Computed values

gas-phase dissociative electron attachment e⁻ + Ge(OMe)3 → Ge(OMe)2 + OCH3⁻ by r²SCAN-D4//ωB97X-D3(BJ) (remark: not checked against measurements) → thermodynamic threshold (T = 0 K) 0.12 eV